First-principles data

Task: estimate the DFT (PBEsol) result for the band of the Si-H stretch of SiH bonded to three Si (5 modes per cell) at the reacting site before the step Si-H* + MoOCl4 → Si-MoOCl3* + HCl on (2×1)-reconstructed Si(100) surface with each dimer atom capped by a single H (A_cell = 1.2 nm²).
Answer: average length of the bonds undergoing the stretching vibration 1.506 angstrom

Task: estimate the r²SCAN+rVV10 result for the band of the antisymmetric C-H stretch of CH3 bonded to Al (2 modes per cell) at the reacting site after the step O-H* + AlMe3 → O-AlMe2* + CH4 on hydroxylated m-HfO2(-111) (2.3 terminal OH and 2.3 μ-OH per nm²) (A_cell = 1.3 nm²) (remark: the product may have lower forms).
Answer: average length of the bonds undergoing the stretching vibration 1.096 angstrom and Cartesian IFC between the bonded atoms in the bond direction 29.5 eV/Å²

Q: What does rev-vdW-DF2 give for the band of the Si-O stretch of O bonded to Hf and Si (mixed with the Hf-O stretch of O bonded to Hf and Si; one mode per cell) at the reacting site before the step O-HfCl3* + MeOH → O-HfCl2(OMe)* + HCl (earlier: HfCl4 binds at O-H and loses Cl as HCl) on Q³ α-cristobalite SiO2(101) surface (4.9 SiOH nm⁻²) (A_cell = 1.6 nm²)?
A: The average length of the bonds undergoing the stretching vibration is 1.631 angstrom.

Q: What does rev-vdW-DF2 give for the band of the antisymmetric C-H stretch of CH3 bonded to N (the higher in wavenumber of 2 such; one mode per cell) at the reacting site before the step N-Hf(NH2)(NEtMe)2* + NH3 → N-Hf(NH2)2(NEtMe)* + HNEtMe (earlier: Hf(NEtMe)4 binds at N-H and loses NEtMe as HNEtMe, then NH3 replaces the grafted group's NEtMe with NH2, releasing HNEtMe) on β-Si3N4(0001) with 6.0 NH2/nm² and 6.0 NH/nm² (A_cell = 1.5 nm²)?
A: The average length of the bonds undergoing the stretching vibration is 1.103 angstrom.

Q: What does DFT (PBEsol) give for the band of the symmetric Ru-C stretch of CH3 bonded to three Ru (one mode per cell) at the reacting site after the step AlMe2(OiPr) → AlMe(OiPr)* + Me* on clean Ru(0001) (A_cell = 1.0 nm²) (remark: the product may have lower forms)?
A: The average length of the bonds undergoing the stretching vibration is 2.238 angstrom.